Simulation summary

Task: estimate the r2SCAN result for interstitial F at the coincidence interface of Si-terminated CoSi2(111) with β-Si3N4(0001) (0.49 nm² of interface per solute atom, surface cell ratio 4:1, relative rotation 0°, residual Si3N4 strain -1.2% / -1.2%) (remark: not checked against measurements; an idealized interface, with no sites tried inside the Si3N4; may not be fully relaxed; the fracture surfaces are metastable).
Answer: bulk-to-free-surface segregation energy of an interstitial solute, bulk CoSi2 to CoSi2 fracture surface (negative ⇒ segregation favoured) -4.42 eV

Q: What does r2SCAN give for interstitial H at the coincidence interface of Si-terminated CoSi2(111) with bcc Ta(110) (one solute atom per 1.22 nm², matched at 5:8 surface cells, rotated by 24.7°, Ta strained by 0.5% and -1.5%) (remark: not checked against measurements; an idealized interface, with no sites tried inside the Ta; the conductor would break within itself first)?
A: The free-surface segregation energy from an interstitial site in bulk CoSi2 (negative if bound) (solute on the Ta fracture surface) is -2.03 eV.